Calculated properties

With TASK on r2SCAN geometries, we obtain for Ge-doped GaN (P63mc, 6.25% of N sites substituted, 2.7×10²¹ cm⁻³) (periodic array of neutral dopants, at the undoped r2SCAN lattice, no spin-orbit coupling) (remark: not checked against measurements) a change in CBM energy due to doping, with the host atom cores as reference of 0.031 eV, a conduction-band-edge spectral weight after doping of 81 %, a Ge share of the CB edge of 0.9 % and a CBM spin splitting (minority − majority) of 0.017 eV. With LAK on r2SCAN geometries, we obtain for 3C-SiC (F-43m) with Al on 3.12% of the C sites (1.5×10²¹ cm⁻³) (periodic array of neutral dopants, at the undoped r2SCAN lattice, no spin-orbit coupling) (remark: not checked against measurements) a change in CBM energy due to doping, with the host atom cores as reference of -0.002 eV, a conduction-band-edge spectral weight after doping of 96 %, an Al share of the CB edge of 2.7 % and a CBM spin splitting (minority − majority) of 0.022 eV. With r²SCAN, we obtain for 4H-SiC:Ga (P63mc, [Ga] = 1.3×10²¹ cm⁻³, 2.78% of C sites) (periodic array of neutral dopants, site beside 4 Si (hexagonal), at the undoped r2SCAN lattice, site symmetry 3m, no spin-orbit coupling) (remark: not checked against measurements; another form is close in energy, and other methods may prefer it) a change in CBM energy due to doping, with the host atom cores as reference of 0.006 eV, a conduction-band-edge spectral weight after doping of 94 %, a Ga share of the CB edge of 4.1 % and a CBM spin splitting (minority − majority) of 0.012 eV. Calculations on 4H-SiC (P63mc) with Sb on 2.78% of the C sites (1.3×10²¹ cm⁻³) (periodic array of neutral dopants, site beside 4 Si (hexagonal), at the undoped r2SCAN lattice, site symmetry 3m, no spin-orbit coupling) with HSE06 on r2SCAN geometries (remark: not checked against measurements; another form is close in energy, and other methods may prefer it) yield a change in CBM energy due to doping, with the host atom cores as reference of -0.216 eV, a conduction-band-edge spectral weight after doping of 93 % and a Sb share of the CB edge of 5.5 %.